Calculated properties

| formula | symmetry | case | functional | result |
|---|---|---|---|---|
| K3Ta3O6(BO3)2 | P-62m, hexagonal | temperature: 300, mass of: K, mass: 4.0 | Boltzmann equation in r2SCAN, with K's mass set to 4 | orientation-averaged phonon thermal conductivity at room temperature from the Boltzmann transport equation using r²SCAN and a modified mass for one element 2.81 W/m·K; lattice thermal conductivity along the most conductive direction at room temperature (BTE, r2SCAN, atomic mass of one element changed) 5.53 W/m·K; minimum over directions of the lattice thermal conductivity κl at room temperature from r2SCAN Boltzmann transport with mass substitution on one element 1.45 W/m·K; lattice thermal conductivity anisotropy κ_max/κ_min at room temperature with one element's mass changed (BTE, r2SCAN) 3.82; direction-averaged κL at room temperature without isotope scattering (r2SCAN phonon BTE, modified atomic mass for one element) 2.82 W/m·K; mean relative phonon linewidth at room temperature (BTE, r2SCAN, one element's mass changed) 6.80 % |
| BaSrCl4 | I41/amd | temperature: 300 | Boltzmann equation in PET-MAD, on a structure that the potential relaxed and DFT didn't | mean phonon thermal conductivity κph at room temperature from the Peierls-Boltzmann equation with a learned interatomic potential 1.74 W/m·K; lattice thermal conductivity along the most conductive direction at room temperature from the Boltzmann transport equation with a machine-learned potential 1.79 W/m·K; lattice thermal conductivity along the least conductive direction at room temperature (BTE, machine-learned potential) 1.65 W/m·K; ratio of largest to smallest principal lattice thermal conductivity at room temperature from the phonon Boltzmann equation with a machine-learnt potential 1.08; κL,avg (300 K, isotopically pure, BTE, MLIP) 1.75 W/m·K; mean relative phonon linewidth at room temperature (BTE, machine-learning potential) 5.00 % |
| Fe2Al | P-3m1, trigonal | - | r2SCAN+DMFT at 600 K with a fixed double counting | relative change in resistivity for a tenfold reduction in the assumed scattering rate 9 %; DMFT power factor in the paramagnetic state at 600 K 0.1 μW/(cm K²); κel (DMFT, PM phase, T = 600 K) 12.9 W/m·K |
| Na2UTeO7 | Ama2, orthorhombic | temperature: 900, carriers: electrons, doping: 19 | AMSET, without screening, in r2SCAN with spin-orbit coupling | n-type carrier mobility at 900 K computed with AMSET 0.0 cm2/V·s; n-type Seebeck coefficient S (10¹⁹ cm⁻³, 900 K, AMSET) -646 μV K⁻¹; AMSET-calculated power factor (PF) at 900 K, maximised over electron concentration 0.0 μW/(cm K²) |
| MgTiN2 | I41/amd, tetragonal | - | G0W0 from r2SCAN | onset energy of fast electron-initiated impact ionization (G0W0) 6.14 eV; calculated G0W0 quasiparticle gap used in the ionisation rate calculation 0.79 eV; onset energy of fast impact ionization for holes (G0W0) 4.2 eV; G0W0 quasiparticle lifetime of electrons 15 eV above the conduction band minimum 0.81 fs |
| FeCo5Al4 | R-3m, rhombohedral | - | r2SCAN | formation energy from the elements -0.45 eV/atom |
| TiTcB2 | Pnma, orthorhombic | - | r2SCAN | bulk elastic modulus 256 GPa |
| La3N2Se | P-3m1 | - | r2SCAN | G 54 GPa; tensile modulus 139 GPa |